transition-state theory on ωB97M-V//r2SCAN+rVV10 (no better than guessing on published processes) gives the initial uptake of AsH3 with no inhibitor on Si(100)-(2×1), with one Cl on each dimer atom versus amorphous SiO2 with 4.1 OH per nm² (precursor at 10 Pa) (remark: r2SCAN+rVV10 missed its lab check on sticking probabilities; first steps on ideal surfaces, not a film's selectivity; one patch of a glass that a learned potential made; the limits are for a further step that takes 1 s or no time; the slab has a lower form; this approach missed its lab check on selectivity) a decadic logarithm of the rate of uptake on Cl-terminated Si normalised to that on SiO2 (lower bound, 400 °C) of 6.2, a decadic logarithm of the rate of uptake on Cl-terminated Si normalised to that on SiO2 (lower bound, 500 °C) of 5.3, a decadic logarithm of the rate of uptake on Cl-terminated Si normalised to that on SiO2 (lower bound, 600 °C) of 4.6, a log10 uptake rate ratio (Cl-terminated Si/SiO2, 400 °C, upper bound) of 9.5, a log10 uptake rate ratio (Cl-terminated Si/SiO2, 500 °C, upper bound) of 8.2 and a log10 uptake rate ratio (Cl-terminated Si/SiO2, 600 °C, upper bound) of 7.2.